Calculated properties

With r²SCAN+rVV10, we obtain for a surface Hf atom (bonded to 6 O, and to Cl of the adsorbate; 1.3 Å below the adsorbate-free surface's top heavy atom; one of 2 alike) beside intact adsorbed MoOCl4 on clean monoclinic HfO2(-111) slab (surface coverage 0.76 nm⁻²) a smallest bond length d(Hf–O) of 2.09 Å, a length of the longest hafnium–oxygen bond of 2.21 Å and a hafnium–chlorine bond distance to the adsorbate of 2.65 Å.